{"compound": "ordered CsRb2Au3Sb0.5As1.5", "space_group": "Pm", "method": "N12", "enthalpy of mixing ΔH_mix from the R-3m end members CsRb2Au3Sb2 and CsRb2Au3As2 [meV per atom]": 2.407}